DFT results

second transition state in the aqueous oxidation of the Si-Si bond of Si(OH)F-Si on an edge of a ten-atom cage cut from silicon and capped with H, as on a (100) face (a cluster model of silicon) by HO2⁻, 3 further explicit waters, etchant at 1 mol/L, multistep oxidation; at this point: Si-O forms, Si-Si breaks, O-O breaks and H transfer; B3LYP-D4/C-PCM; distance between the central Si and the leaving Si: 2.491 angstrom; magnitude of the imaginary vibrational frequency: 371 1/cm
amorphous gallium-zinc oxide (1:1 Ga:Zn), O atom (bonded to 3 Ga and 1 Zn at 1.89 to 2.01 Å), pristine, quenched model 2; r²SCAN with semicore states (remark: such values missed their lab check; a learned potential made the glass); ¹⁷O quadrupolar coupling constant C_Q: 2.78 MHz
anatase TiO2 with 1 Nd for Ti and 1 F for O in 8 formula units, lowest arrangement found, stress-free, space group Cm; DD-PBE0 on r²SCAN+rVV10 geometries (remark: not checked against measurements; its symmetry isn't settled; 4f levels left out); calculated VBM–CBM gap: 3.73 eV
amorphous SiO₂ with 4.1 OH/nm², reaction O-[C8H11O2Si]* + MoCl5 → O-MoCl4* + [C8H11O2Si]Cl at a full inhibitor layer of trimethoxy(phenyl)silane (bound by SiPh(OMe)3 + H* → SiC8H11O2* + CH4O; 2.1 per nm²), A = 1.45 nm² per cell; rev-vdW-DF2//r²SCAN+rVV10 (remark: not checked against measurements; an unconfirmed saddle; one patch of a glass that a learned potential made; the slab has a lower form); transition-state level, with the zero of energy at the separated reactants: 1.58 eV; activation barrier from the adsorbed state: 2.15 eV
gas-phase dissociative electron attachment e⁻ + AlH2(NEt2) → AlH2 + NEt2⁻; ωB97M-V//ωB97X-D3(BJ) (remark: not checked against measurements); thermochemical threshold E_th(0 K): 3.39 eV
Co(CO)(NO)(PH₃) → Co(CO)(PH₃) + NO (gas phase); r²SCAN-D4//ωB97X-D3(BJ) (remark: not checked against measurements; the double hybrid and the other functionals disagree); dissociation energy at 0 K: 2.51 eV
silicon, B at a substitutional site next to an interstitial Na atom, charge 0, atom: Na with 1 B at 2.36 Å and 9 Si at 2.48 to 2.77 Å, part of the defect; r²SCAN ΔSCF (remark: such values missed their lab check, which had only other elements; one k-point can split like atoms by about 0.3 eV); ΔE_B(Na 1s) relative to Na_i (q = +1): -0.62 eV; initial-state Na 1s binding-energy shift with respect to the Na interstitial with charge +1: -0.62 eV; final-state contribution to the Na 1s core-level shift relative to interstitial Na in charge state +1: 0.00 eV
substitutional N at the S site in a freestanding 2H-MoS₂ monolayer under a tensile biaxial strain of 2%; hybrid DFT (HSE06) (remark: a lower bound, as the guest's own compounds aren't counted; not checked against measurements); energy of formation when neutral, molybdenum-rich, taking nitrogen from N₂ gas: 0.97 eV; energy of formation when neutral, sulfur-rich, taking nitrogen from N₂ gas: 2.41 eV